Calculated properties

We ran r²SCAN on the MgNi3 (0001) surface (space group P63/mmc, no. 194) (8.2 Å thick) and found that its specific surface energy is 1.74 J/m^2.
We ran r2SCAN+rVV10 on the Co2Pt3Ni (0001) surface (space group P-3m1, no. 164) (6.4 Å thick) and found that its specific surface energy is 1.52 J/m^2.
We ran LDA on ZrTeS4 (space group P2/m) and found that its average volume per atom is 22.2 Å3/atom.
When GaAl3N3Sb (space group P3m1, no. 156) is calculated with r²SCAN, the average DOS within approximately ±0.2 eV of the Fermi level is 0.129 states/eV per atom.
When the KCd2F5 (100) surface (space group Immm, no. 71) (3.5 Å thick) is calculated with PBEsol, the specific surface energy is 0.31 J/m^2.
We ran HSE06 on the (010) surface of V4Rh (space group C2/m) (6.2 Å film) and found that its theoretical band gap E_g is 0.00 eV.
When the Ti2NbCN2 (110) surface (space group I4mm, no. 107) (10.7 Å thick) is calculated with PET-OMat-S (machine-learned potential), the specific surface energy is 1.15 J/m^2.
We ran PBEsol on Ba6AlGa3Ge2Si2 (space group P1, no. 1) and found that its formation enthalpy is -0.51 eV atom⁻¹.